Q: What does LDA give for ordered Cs₀.₇₅Rb₀.₂₅Cl [Cmmm] (+1% axial strain in the [010] direction)?
A: The calculated minimum direct band gap is 4.544 eV.

Task: estimate the PBEsol result for InGa4AlN6 [P3m1] (-3% uniaxial strain along [0001], other dimensions held).
Answer: m_e* 0.19 m_0